DFT results

C<sub>8</sub>H<sub>8</sub>BNF<sub>2</sub> [P2<sub>1</sub>, no. 4] by derived from the Bethe-Salpeter equation (on r²SCAN's bands) and from G0W0 with the Bethe-Salpeter equation (from r²SCAN) → surplus of the singlet's energy over twice the triplet's 0.37 eV, energy of the lowest triplet exciton 0.92 eV